DFT results

* reaction [Co(H2O)6]²⁺ + NH2OH ⇌ [Co(NH2OH)(H2O)5]²⁺ + H2O in aqueous solution, ligand, in any protonation state: hydroxylamine: r2SCAN-D4/SMD//B3LYP-D4 with no outer waters (remark: the same calculation in ωB97M-V/SMD missed its lab check; the method's mean absolute error on like measurements is 8.8 log units) log10 of the stability constant at 25 °C 2.6
* substitutional defect Pd_S in an unsupported 1T-SnS2 sheet one monolayer thick: r2SCAN+rVV10 (remark: not checked against measurements) formation energy when neutral (from fcc Pd and α-S) 1.91 eV
* amorphous Al2O3 with 7.2 OH per nm², reaction pyrrole → NC4H4* + H* (by N-H scission), 1.11 nm² cell: r2SCAN+rVV10 (remark: one patch of a glass that a learned potential made; the slab has a lower form) final-state (FS) bond length of the new H–O bond 0.99 Å, final-state (FS) bond length of the new N–Al bond 2.17 Å
* ZnO(0001) (wurtzite, hydroxylated, 5.6 bridging OH/nm²), surface Zn atom (bonded to 4 O; 1.3 Å below the adsorbate-free surface's top heavy atom; one of 2 alike) beside intact adsorbed acetic acid, areal coverage of 0.92 per square nanometer: HSE06 ΔSCF on r2SCAN+rVV10 geometries (remark: the slab has an unscreened polarization field; the slab's own field lowers the top's lines by roughly 0.2 eV against the substrate's; at best metastable, as a reacted form is lower; a bond of the surface opens) Zn 2p3/2 BE shift from the substrate signal 0.48 eV
* gas-phase DEA channel InH(NH3) + e⁻ → InH⁻ + NH3: B2GP-PLYP-D3(BJ)//ωB97X-D3(BJ) (remark: not checked against measurements) E_th (thermochemical, 0 K) 0.13 eV
* 2L α-In2Se3 (AbBcA/BaCcB, tetrahedral sides outward), under -2% biaxial strain, stacking listed bottom to top, anions in uppercase: optB86b-vdW (remark: not checked against measurements; a layer's own planes slip at some shifts, so it may keep its form only by symmetry) potential step ΔV (upper minus lower vacuum) 26.0 mV, rigid-layer shear mode frequency 12.2 1/cm, rigid-layer breathing mode frequency 21.3 1/cm, difference in mean electrostatic potential at the atomic sites (upper layer minus lower) 26.6 mV
* the reaction SiH2F* → SiH2* + F* on Si-terminated IrSi(011) (axes b < a < c): harmonic transition-state theory on r2SCAN+rVV10//rev-vdW-DF2 (remark: the same calculation in rev-vdW-DF2 missed its lab check on barriers; the saddle has no imaginary mode on a rigid slab) log10(k_f/s⁻¹) at 200 °C 8.8, log10(k_f/s⁻¹) at 300 °C 9.4, log10(k_f/s⁻¹) at 400 °C 9.9, lg(k_rev/s⁻¹) at 300 °C, site-normalised, unit coverages 6.2
* YAg2 in I4/mmm, no. 139, after r2SCAN structural relaxation: HSE06 + Boltzmann transport with a constant mean free path (remark: the same calculation in r2SCAN missed its lab check) apparent carrier conc. n_Hall at 295 K (from magnitude of avg. R_H) 7.48 ×10²² cm⁻³, Hall mobility per nanometre of carrier mean free path (T = 295 K) 0.493 cm² V⁻¹ s⁻¹
* an O vacancy in amorphous In-Ga oxide (In:Ga = 1:2), 180-atom sample no. 1: HSE06 (relaxed in HSE06) (remark: a learned potential made the glass; not checked against measurements; a lower path may be missing) activation energy for long-range migration out of the deepest trap site, charge +2 1.40 eV
* 3-atom Rh cluster on β-Si3N4(0001) with 6.0 Si-H and 6.0 NH per nm², lowest-energy structure found, surface reactions included: GGA-PBEsol (remark: the same calculation in r2SCAN+rVV10 missed its lab check; it reacts with the surface, and a lower structure may well be missing) energy gain per atom on clustering of isolated adatoms (positive if clustering is favorable) 1.22 eV, energy per atom relative to the bulk metal 1.71 eV, energy released per atom on forming the adsorbed cluster from free gas-phase atoms (positive if exothermic) 4.97 eV
* t-Hf0.5Zr0.5O2:Mn (P42/nmc) with 6.25% Mn on the cation sublattice and 3.12% charge-compensating V_O on the O sublattice, relaxed lattice parameters and positions (zero stress), one Hf15Zr15Mn2O62 SQS, no configurational averaging: LDA (remark: the same calculation in r2SCAN+rVV10 missed its lab check) relative energy (polar Pca2_1 phase = 0) -1.8 meV per formula unit
* RP-phase Sr2TiO4 co-doped with 2 La and 2 Na at the Sr site per 4 f.u., lowest arrangement found, stress-free, space group Cmm2, the ideal Ruddlesden-Popper cell's axes a ≤ b: PBEsol on r2SCAN+rVV10 geometries (remark: not checked against measurements) average Born effective charge of Sr along the a axis 2.36 e, average Born effective charge of Sr along the b axis 2.35 e, mean strontium Born dynamical charge along c 2.69 e, average Born effective charge of Ti along the a axis 6.55 e, average Born effective charge of Ti along the b axis 6.53 e, mean titanium Born dynamical charge along c 4.67 e
* gaseous IrCl(CO)3⁺, doublet, cation of: tricarbonylchloroiridium: ωB97X-D3(BJ) distance between the iridium and chlorine atoms 2.247 Å, shortest distance from the central iridium atom to a ligand carbon atom 1.952 Å, longest center-to-ligand Ir–C distance 1.992 Å, minimum C-Ir-C angle 93 degrees, widest C–Ir–C angle 174 degrees, smallest ∠(C–Ir–Cl) 87 degrees
* NH3 adsorbed on the Al-terminated Al3Ta(110) surface: detailed balance with unit sticking on r2SCAN+rVV10//rev-vdW-DF2 (remark: the same calculation in rev-vdW-DF2 missed its lab check on binding energies) log10(k_d/s⁻¹) for desorption at 200 °C 5.7, log10(k_d/s⁻¹) for desorption at 300 °C 7.2, log10(k_d/s⁻¹) for desorption at 400 °C 8.3
* am-Ga2O3, O atom (bonded to 4 Ga at 1.98 to 2.15 Å), quenched structure 2, no defects: r²SCAN (remark: such values missed their lab check; a learned potential made the glass; the sign means little, as η is near 1) ¹⁷O C_Q 2.65 MHz, EFG asymmetry parameter η 0.92
* adsorbate-free Mo(110), C atom (in C6H5S; bonded to 2 C and S, and to Mo of the surface) of reacted PhSH (split into C6H5S (on Mo) and H (on Mo)), areal coverage of 0.89 per square nanometer: r2SCAN+rVV10 (remark: other products may be lower) C-C bond length (min) 1.44 Å, maximum bond distance r_max(C–C) 1.45 Å, interatomic distance between bonded C and S atoms 1.82 Å, C–Mo bond length to the surface 2.15 Å, z coordinate relative to the highest non-hydrogen atom of the slab without adsorbate 2.2 Å
* CH3CH(CH3)NCH2 adsorbed on the Si-terminated CoSi2(111) surface: optB88-vdW//rev-vdW-DF2 (remark: the same calculation in rev-vdW-DF2 missed its lab check) adsorption energy, with more negative values meaning stronger binding -1.50 eV, formation energy taking CH4(g), NH3(g) and H2(g) as reference states 2.62 eV
* zincblende GeSi in F-43m, no. 216, Al at an interstitial site, ordered structure, +1 charge state, defect concentration 1×10²⁰ cm⁻³, 300 K, RTA, electron-phonon scattering neglected: HSE06 (partly with r2SCAN force constants) + T-matrix and Boltzmann transport (remark: the same calculation in r2SCAN missed its lab check on dopants that give free carriers; from a small supercell, whose images affect the defect strongly; the real, disordered material conducts heat much less well) frequency below which phonons contribute 50% of κ_L 1.7 THz, phonon MFP at 50% thermal conductivity accumulation 940 nm
* NiSi in Pnma, no. 62, substitutional W impurity at the Ni site: r²SCAN (remark: not checked against measurements) formation energy relative to the most stable W site in the extreme Ni-rich limit, where a native defect has zero formation energy 0.02 eV, formation energy relative to the most stable W site in the extreme Si-rich limit, where a native defect has zero formation energy 0.00 eV, formation energy relative to the most stable W site, at the midpoint of the chemical potential range 0.00 eV
* short-circuited WN(0001)/HfO2(111)/WN(0001) capacitor with a polar Pca2_1 film and N-terminated electrodes, 6-cation-layer monodomain film, abrupt interfaces, NiAs-type WN electrodes strained to match, cubic fluorite as the polarization reference: r2SCAN+rVV10 (remark: the same calculation in HSE06 missed its lab check; the electrode is strained by up to 5.0%; an electrode reconstructed) electron Schottky barrier height with polarization pointing away from the interface 2.08 eV, n-type Schottky barrier with polarisation pointing towards the interface 2.94 eV, hole injection barrier at the electrode from which the polarization points away 2.87 eV, hole Schottky barrier height with polarization pointing toward the interface 2.00 eV
* splitting of MoI(g) into atomic molybdenum and atomic iodine: r2SCAN-D4//ωB97X-D3(BJ) (remark: not checked against measurements; includes a large, rough spin-orbit shift) bond dissociation energy at 0 K 2.54 eV
* the gas-phase dissociative electron attachment e⁻ + GaFCl → GaCl⁻ + F: ωB97M-V//ωB97X-D3(BJ) (remark: not checked against measurements) E_th (thermochemical, 0 K) 2.85 eV
* polar Pca2₁ HfO2 containing Mg on 3.12% of cation sites together with compensating O-site vacancies on 1.56% of O sites, +3% biaxial strain relative to the polar phase's (111) plane, lowest-energy orientation for this phase, one Hf31MgO63 SQS cell: r2SCAN+rVV10 mean q_B(Mg) 1.77 e, mean q_B(Hf) 2.73 e, mean q_B(O) -1.37 e
* NiSi2 in Fm-3m, no. 225, freestanding nanowire (growth direction [100], diameter 0.43 nm), Ni2Si4 per period, 6 atoms in total: PBEsol on rescaled r2SCAN geometries (remark: partly reconstructed from the ideal cut) computed band gap 0.16 eV
* hydroxylated monoclinic HfO2(-111) surface (2.3 terminal OH/nm², 2.3 bridging OH/nm²), C atom (in C12H30HfN3; bonded to 3 H and C; one of 6 alike) of the adsorbed product of the step O-H* + Hf(NEt2)4 → O-Hf(NEt2)3* + HNEt2, areal coverage of 0.76 per square nanometer: PBEsol ΔSCF on r2SCAN+rVV10 geometries (remark: its lab check passed, but had no case like this; the product may have lower forms) binding energy E_b of the carbon 1s level with respect to the vacuum level of the surface without adsorbates (calibrated to one measured line) 289.62 eV
* cubic Y2O3, Y vacancy, charge +1, spin 1, on the Y site with 6 O at a mean 2.28 Å, about C1 symmetry, nucleus: Y with 6 O at 2.21 to 2.33 Å, 2.28 Å from the atom with the most spin: r2SCAN on HSE06 geometries (remark: the state is in doubt) site spin magnetisation (Voronoi-cell integration) -0.012 electrons
* the gas-phase dissociation AlHCl⁺ → AlH + Cl⁺: ωB97M-V//ωB97X-D3(BJ) (remark: not checked against measurements) dissociation energy at 0 K 9.19 eV
* ZB GaAs, substitutional Na impurity at the Ga site, charge -2, atom: Ga with 4 As at 2.39 to 2.48 Å, 4.0 Å from the defect: r2SCAN ΔSCF (remark: such values missed their lab check, which had only other elements; one k-point can split like atoms by about 0.3 eV) Ga 2p XPS chemical shift relative to the defect-free host -0.54 eV, initial-state contribution to the Ga 2p core-level shift relative to the perfect crystal -0.54 eV, final-state relaxation contribution to the Ga 2p BE shift from the perfect-lattice value 0.00 eV
* am-InGaZnO4, O atom (of a hydroxyl; neighbours Zn at 1.98 Å (which has 4 O), In at 2.20 Å (6 O), In at 2.46 Å (6 O); H at 0.980 Å; 0.98 Å from the defect) at interstitial H (charge +1; as a hydroxyl; nearest metals Zn at 2.4 Å, In at 2.7 Å, In at 2.9 Å, Zn at 2.9 Å and In at 2.9 Å), 1 eV smearing, energy calibration from the experimental ZnO peak position: LAK with a full core hole on r2SCAN geometries (remark: such values missed their lab check; a learned potential made the glass; includes a lasting rearrangement of the glass) leading-edge position of the O K-edge XAS at σ_abs = 0.25 Mb 533.65 eV, spectral centroid E_c of the oxygen K-edge absorption in the range 528 to 548 eV 539.21 eV, X-ray absorption peak energy E_p (O K edge, 1st of 2 peaks) 536.3 eV, energy of the 2nd of 2 maxima in the oxygen K-edge X-ray absorption spectrum 538.0 eV
* gaseous AlH(iPr), name: hydrido(isopropyl)aluminium: B2GP-PLYP-D3(BJ)//ωB97X-D3(BJ) (remark: not checked against measurements) IP_vert 7.09 eV, VEA 0.58 eV, adiabatic electron affinity (EA_a) 0.93 eV, vertical detachment energy of the anion 1.18 eV
* Rh in Fm-3m, no. 225, tensile axis ∥ [111], all other σ_ij = 0: r²SCAN (remark: run without spin, though a magnetic state lies lower at the highest stress) volumetric strain at a tensile strain of 1% 0.6 %, volumetric strain at a tensile strain of 2.5% 1.5 %, volumetric strain at a tensile strain of 5% 3.1 %, volumetric strain at a tensile strain of 7.5% 4.8 %
* aqueous cleavage of the Hf-O bond of Hf(OH)3-OZr(OH)3 (a cluster model of doped or mixed HfO2) by OH⁻, explicit solvation by 3 extra waters, 1 molar etchant, hydrolytic mechanism: ωB97M-V/SMD//B3LYP-D4 (remark: this method missed its lab check; includes the metal's uptake of water; the metal may hold too few waters; forms with a further bridge, which can be much lower, were left out) electronic energy change on forming the reactant complex from the isolated reactants -196.9 kJ/mol, electronic barrier to Hf–O bond scission measured from the separated reactants -144.7 kJ/mol, ΔE_el(separated reactants → product complex) -165.9 kJ/mol